According to ωB97X-D3(BJ), the reactant complex (RC) of the protolysis NbF5(g) + PH3(g) → Nb(PH2)F4(g) + HF(g) (singlet) has a Nb–F separation for the bond that undergoes scission in the reaction of 1.87 Å, a Mayer bond order of the Nb–F bond broken in the reaction of 0.93, a H–P separation for the bond that undergoes scission in the reaction of 1.41 Å, a Mayer bond order of the H–P bond broken in the reaction of 0.96, a d(Nb–P) for the bond formed by the reaction of 2.75 Å and a Mayer bond order of the new Nb–P bond made by the reaction of 0.48.